Simulation summary

Within r²SCAN+rVV10//rev-vdW-DF2, the step from cyclo[C(C)CCHCHCHCH]* and O* (initial state) to cyclo[C(C)CCCHCHCH]* and OH* (final state) on the Ru(10-15) facet (remark: not checked against measurements) is found to have a reaction energy (each species adsorbed separately) of 0.79 eV. the reaction Mo((CH3)3CN)2(N(CH3)2)2* → Mo((CH3)3CN)2(CH3NCH2)(N(CH3)2)* + H* on Mo(110) precovered with 24.0 B per nm² (surface cell area 1.75 nm²) was studied in RPBE//rev-vdW-DF2 (remark: this method puts whole depositions too far uphill; the search may have missed a lower arrangement of the layer), where its reaction energy (each species adsorbed separately) equals 0.68 eV.